Compound & Case & Theory & Remark & Result \\
\hline
amorphous multicomponent oxide with In, Ga and Zn cations in a mole ratio of 3:1:1 & In atom (bonded to 6 O; to 7 O without the defect; 3.85 Å from the defect) at an O vacancy (charge +2; the missing O was bonded to 2 In and 1 Ga; nearest metals Ga at 1.9 Å, In at 2.2 Å, In at 2.2 Å, In at 3.4 Å and In at 3.8 Å) & DFT-r2SCAN & such values missed their lab check, which had only other elements; a learned potential made the glass; includes a lasting rearrangement of the glass & nuclear quadrupole interaction constant C_Q(¹¹⁵In) -357 MHz; η (EFG) 0.70 \\
amorphous In$_{2}$O$_{3}$ & In atom (bonded to 6 O at 2.14 to 2.30 Å), defect-free, quenched sample 1 & r2SCAN with semicore states & such values missed their lab check, which had only other elements; a learned potential made the glass & nuclear quadrupole interaction constant C_Q(¹¹⁵In) -173 MHz \\
amorphous In-Zn oxide (In:Zn = 1:1) & In atom (bonded to 6 O at 2.09 to 2.48 Å), defect-free, quenched sample 2 & LAK on r2SCAN geometries & such values missed their lab check, which had only other elements; a learned potential made the glass & nuclear quadrupole interaction constant C_Q(¹¹⁵In) 318 MHz \\
amorphous In-Zn mixed oxide with a molar In-to-Zn ratio of 5:1 & In atom (bonded to 5 O; to 6 O without the defect; 2.44 Å from the defect) at interstitial H (charge -1; as a hydroxyl; nearest metals In at 2.4 Å, In at 2.7 Å, In at 2.7 Å, In at 2.7 Å and In at 2.8 Å) & HSE06 on r2SCAN geometries & such values missed their lab check, which had only other elements; a learned potential made the glass; it may ionize in a larger cell; metals trap two of the electrons, and in HSE06 such forms are almost never as stable as charge +1 & nuclear quadrupole interaction constant C_Q(¹¹⁵In) -288 MHz \\
amorphous In-Ga mixed oxide with a molar In-to-Ga ratio of 3:1 & In atom (bonded to 6 O at 2.06 to 2.48 Å), defect-free, quenched sample 4 & HSE06 on r2SCAN geometries & such values missed their lab check, which had only other elements; a learned potential made the glass & nuclear quadrupole interaction constant C_Q(¹¹⁵In) -236 MHz \\
amorphous InGaZnO$_{4}$ & In atom (bonded to 5 O and 1 H; to 6 O without the defect; 1.91 Å from the defect) at an O vacancy holding one H (charge -1; as H on metal; the missing O was bonded to 1 In, 1 Ga and 1 Zn; nearest metals Zn at 2.0 Å, In at 2.1 Å, Ga at 2.2 Å, Ga at 2.6 Å and Ga at 2.9 Å) & DFT-r2SCAN & such values missed their lab check, which had only other elements; a learned potential made the glass; it may ionize in a larger cell; metals trap two of the electrons, and in HSE06 such forms are almost never as stable as charge +1 & nuclear quadrupole interaction constant C_Q(¹¹⁵In) 272 MHz; η (EFG) 0.28 \\
amorphous In-Zn mixed oxide with a molar In-to-Zn ratio of 1:3 & In atom (bonded to 4 O and 1 H; to 5 O without the defect; 1.94 Å from the defect) at an O vacancy holding one H (charge -1; as H on metal; the missing O was bonded to 1 In and 3 Zn; nearest metals Zn at 1.9 Å, Zn at 2.0 Å, Zn at 2.1 Å, In at 2.1 Å and Zn at 3.0 Å) & LAK on r2SCAN geometries & such values missed their lab check, which had only other elements; a learned potential made the glass; it may ionize in a larger cell; metals trap two of the electrons, and in HSE06 such forms are almost never as stable as charge +1 & nuclear quadrupole interaction constant C_Q(¹¹⁵In) -132 MHz \\
amorphous In-Zn mixed oxide with a molar In-to-Zn ratio of 1:2 & In atom (bonded to 5 O; to 6 O without the defect; 2.35 Å from the defect) at an O vacancy (charge +2; the missing O was bonded to 3 In and 1 Zn; nearest metals In at 2.3 Å, Zn at 2.5 Å, In at 2.7 Å, In at 3.2 Å and In at 3.3 Å) & LAK on r2SCAN geometries & such values missed their lab check, which had only other elements; a learned potential made the glass & nuclear quadrupole interaction constant C_Q(¹¹⁵In) -252 MHz \\
amorphous In-Ga-Zn oxide (In:Ga:Zn = 2:2:1) & In atom (bonded to 6 O at 2.07 to 2.49 Å), defect-free, quenched sample 8 & DFT-r2SCAN & such values missed their lab check, which had only other elements; a learned potential made the glass & nuclear quadrupole interaction constant C_Q(¹¹⁵In) -283 MHz; η (EFG) 0.13 \\
amorphous multicomponent oxide with In, Ga and Zn cations in a mole ratio of 3:1:2 & In atom (bonded to 4 O at 2.06 to 2.13 Å), defect-free, quenched sample 2 & r2SCAN with semicore states & such values missed their lab check, which had only other elements; a learned potential made the glass & nuclear quadrupole interaction constant C_Q(¹¹⁵In) -229 MHz \\
amorphous multicomponent oxide with In, Ga and Zn cations in a mole ratio of 2:1:1 & In atom (bonded to 6 O; 3.58 Å from the defect) at interstitial H (charge -1; as H on metal; nearest metals Zn at 1.5 Å, Ga at 2.1 Å, In at 2.6 Å, In at 3.2 Å and Ga at 3.5 Å) & DFT-r2SCAN & such values missed their lab check, which had only other elements; a learned potential made the glass; usually not the lowest form at this charge; the sign means little, as η is near 1 & nuclear quadrupole interaction constant C_Q(¹¹⁵In) 210 MHz; η (EFG) 0.96 \\
amorphous In-Ga mixed oxide with a molar In-to-Ga ratio of 1:1 & In atom (bonded to 6 O; 2.04 Å from the defect) at an O vacancy (charge +2; the missing O was bonded to 1 In and 3 Ga; nearest metals In at 2.0 Å, Ga at 2.3 Å, Ga at 2.5 Å, Ga at 2.6 Å and Ga at 2.9 Å) & DFT-r2SCAN & such values missed their lab check, which had only other elements; a learned potential made the glass & nuclear quadrupole interaction constant C_Q(¹¹⁵In) -212 MHz; η (EFG) 0.82 \\